Computed values

Crystal  Symmetry  Functional  Density ρ [g/cm3]  E_compound − E_competing phases [meV atom⁻¹]  Atomization energy per atom [eV atom⁻¹]
Cd4CsS4Br  P3m1  r2SCAN  4.63  77  2.78